bare Mo(110) vs. AlN(0001) with every outermost Al atom capped, NH$_{2}$:NH$_{3}$ = 3:1, initial uptake of MoCl5 after the inhibitor ethanol (100 Pa; a full layer wherever it stays), 10 Pa precursor partial pressure
functional: transition-state theory on rev-vdW-DF2//r2SCAN+rVV10 (no better than guessing on published processes)
remark: this method missed its lab check on sticking probabilities; first steps on ideal surfaces, not a film's selectivity; this approach missed its lab check on selectivity; uptake on AlN may be too low; uptake on Mo(110) is rough
log10 of the uptake rate on Mo(110) over that on AlN (250 °C): 4.6
log10 of the uptake rate on Mo(110) over that on AlN (400 °C): 4.7
log10 of the uptake rate on Mo(110) over that on AlN (550 °C): 4.7